compound; space group; system; method; remark; result; experimental value
Ca₂SnTiO₆; P4/mmm; -; rigid-ion Morse (force field); -; frequency of the lowest Γ-point optical mode (negative values denote imaginary frequencies) 72.55 cm⁻¹; -
Ba₂InVO₆; P4/mmm; -; PET-MAD-S 1.6 (machine-learned potential); -; "elastic tensor component C44 84.96 GPa; polycrystalline Poisson's ratio ν (Hill average) 0.241; longitudinal wave speed c_L in a polycrystal 6.333 km/s; transverse elastic wave velocity in the polycrystal 3.699 km/s; Debye temperature derived from elastic moduli 511.7 K"; -
cubic CsPbF₃; Pm-3m; pressurized to 2 GPa; LDA (VWN); -; calculated minimum direct energy gap 2.607 eV; -
MnPtNi₂; Cmmm; -; DFT (PBEsol); not the ground state; volume per atom 12.3 Å^3/atom; -
SrLaGaO4; I4mm; -; DFT (PBE); -; "D_calc 6.242 g/cc; average nearest-neighbor distance 2.129 Å; lattice constant a 3.896 Å; cell length c 12.63 Å; ⟨d⟩ from the La site to its 9 NNs 2.649 Å"; SrLaGaO4 (K2NiF4 type, I4/mmm): density = 6.388 g/cm³
Be₂MnCo; Fm-3m; -; DFT-LDA; doubtful; frequency of the lowest Γ-point optical mode (negative values denote imaginary frequencies) 258.5 cm⁻¹; -
ordered InGa₀.₅Al₀.₅O₃; Cm; ε_biax = -3% in the (001) plane; DFT (PBEsol); -; "lattice constant a 11.90 Å; cell parameter along the b axis 3.104 Å; cell length c 6.043 Å; D_calc 6.314 g/cc; average nearest-neighbor distance 1.906 Å; shortest In–neighbor distance in the first coordination shell 2.027 Å"; -
Nb₃VO₈; P2/m; ε_biax = -4.5% in the (001) plane; DFT (PBE); -; "N(E) within ~0.4 eV of E_F 0.423 states/eV per atom; spin polarization ratio near the Fermi energy 34.60 %; largest local spin magnetic moment μ_spin 1.623 μB; elastic strain energy 37.10 meV per atom; average in-plane stress (tensile positive) -11.46 GPa"; -